Simulation summary

1. V2PtTe6 (C2/m, No. 12): r²SCAN+D3(BJ) density of states within about 0.2 eV of the Fermi energy 0.621 states/eV per atom, spin polarization around the Fermi energy 51.66 %, highest spin moment of any atom 1.838 Bohr magnetons
2. SnHf3O8 (C2/m, No. 12), neutral Hf monovacancy (V_Hf) (site 1 of 2), calculated in a cell of 36 atoms: HSE12 (remark: doubtful) calculated widest band gap in the vicinity of the Fermi level 2.578 eV
3. (100)-oriented Al3Y2Si2 surface (C2/m, No. 12), slab thickness = 5.0 Å: HISS (remark: doubtful: it includes the strain energy of another functional's geometry) specific surface energy 1.29 J/m2
4. bismuth oxyselenide (Bi2O2Se) (I4/mmm, No. 139): RS-DDH calculated widest band gap in the vicinity of the Fermi level 1.013 eV, calculated occupied-unoccupied gap 1.013 eV
5. Be2SeTe (P-4m2, No. 115), Se-site S (S_Se), 1 in every 16 substituted: LC-ωPBE calculated widest band gap in the vicinity of the Fermi level 6.884 eV, calculated occupied-unoccupied gap 6.884 eV
6. AlGa5N6 (C222, No. 21), neutral interstitial F (F_i), supercell size: 24 atoms, reference: pure elements: r2SCAN defect formation energy 1.39 eV
7. Si5C2Sn3 (Cm, No. 8), neutral Si monovacancy (V_Si) (next to 3 C), calculated in a cell of 30 atoms: rev-vdW-DF2 density of states within about 0.4 eV of the Fermi energy 0.262 states/eV per atom
8. (100)-oriented GaInPd2Ca surface (P4/nmm, No. 129), slab thickness = 8.7 Å: HSE06 work function 3.79 eV
9. rhombohedral potassium niobium oxide, K-site Ra (Ra_K), 1 in every 7 substituted: r2SCAN a 5.682 Å, cell parameter along the c axis 6.966 Å, avg. dopant–NN distance (12 neighbors) 2.843 Å, change in average atomic volume -0.211 %
10. Mo3NbSe6Te2 (P3m1, No. 156), neutral Te monovacancy (V_Te) (site 2 of 2), calculated in a cell of 36 atoms: rVV10 density of states within about 0.4 eV of the Fermi energy 0.310 states/eV per atom
11. TaTiAlO6 (P4_2nm, No. 102), neutral Al monovacancy (V_Al), calculated in a cell of 36 atoms: r2SCAN (remark: doubtful: the moment doesn't fit the electron count, so bands are partly filled on this k-mesh) total spin magnetic moment of the cell 2.257 Bohr magnetons, highest spin moment of any atom 0.328 Bohr magnetons
12. (001)-oriented TiLu2O5 surface (Cmcm, No. 63), slab thickness = 10.3 Å: r²SCAN+D3(BJ)-ATM ionisation energy 4.66 eV
13. SnIn2TeO8 (Cmmm, No. 65): LDA calculated minimum direct energy gap 0.611 eV
14. Au3Ag4In2 (C2/m), (100) surface, 8.8 Å film: PBEsol specific surface energy 1.04 J/m2
15. Al5CoSc (P4/mmm, No. 123), neutral Al-on-Sc antisite (Al_Sc), calculated in a cell of 28 atoms: PBEsol density of states within about 0.4 eV of the Fermi energy 0.396 states/eV per atom
16. InTi4GeN2 (P-6m2, No. 187): LDA density of states within about 0.4 eV of the Fermi energy 0.549 states/eV per atom
17. B1 lead(II) telluride, Pb-site Li (Li_Pb), 1 in every 16 substituted: HSE06 (remark: doubtful: it includes the strain energy of another functional's geometry) substitution energy -0.18 eV
18. KLaGeSe4 (P21), neutral La vacancy, 28-atom cell, from the pure elements: PBEsol defect formation energy 7.27 eV
19. (001)-oriented Sn2Lu surface (Cmcm, No. 63), slab thickness = 10.6 Å: HSE06 (remark: doubtful: it includes the strain energy of another functional's geometry) specific surface energy 0.98 J/m2
20. barium thioaluminate (BaAl2S4) (I422, No. 97): r2SCAN ΔEf -1.75 eV/atom
21. Sc9Al3O2 (P-3m1): r2SCAN stiffness matrix element C33 178.6 GPa, stiffness matrix element C44 47.55 GPa, Hill-averaged Poisson ratio 0.252
22. CuAg3 (P4/nmm, No. 129): PBEsol bulk modulus B 128 GPa
23. MgSc2RuC (P4/mmm), neutral Mg vacancy, 30-atom cell: r²SCAN+SOC density of states within about 0.4 eV of the Fermi energy 0.390 states/eV per atom
24. triiron aluminide (Fe3Al) (I4/mmm, No. 139), (100) surface plane, slab thickness = 4.0 Å: PBEsol net magnetic moment μ 1.67 μ_B/atom